Calculated properties

r2SCAN predicts that BaIrCuZn (space group R3m) has a θ_D from elastic constants of 203.8 K. PBEsol gives CsInBr3 (space group Imm2) a V/N of 43.3 Å³/atom.